First-principles data

We ran hybrid DFT (HSE06) on rhombohedral VFeF6 in R-3 (+2% biaxial strain in the (0001) plane, other dimensions held) and found that its total magnetic moment per atom is 0.38 μB per atom. We ran HISS on Ba2GeO4 in I4/mmm (-1% uniaxial strain along [001]) and found that its lowest zone-center optical phonon frequency (negative if imaginary) is 108.8 cm^-1. We ran DFT (PBEsol) on Zr2CoSi2 in C2/m (-2% uniaxial strain along [100]) and found that its theoretical electronic band gap is 0.00 eV. We ran PET-OMat-S (machine-learned potential) on tetragonal NiCo2GeSi2 in P4mm and found that its average volume per atom is 11.8 Å^3/atom. When orthorhombic TaCo in Cmcm is calculated with DFT (LDA), the average volume per atom is 13.6 Å^3/atom. We ran r²SCAN+D3(BJ)-ATM on tetragonal Cs2GaCl5 in I4mm and found that its enthalpy of formation is -1.93 eV atom⁻¹. When orthorhombic BaSrO4 in Cmmm (-0.5% biaxial strain in the (100) plane) is calculated with DFT (r2SCAN), the longest Sr–neighbour distance in the first coordination sphere is 2.722 angstrom and the (100) out-of-plane strain is 0.281 %. We ran DFT (r2SCAN) on cubic LiHfIrSn in F-43m and found that its average volume per atom is 16.5 Å^3/atom.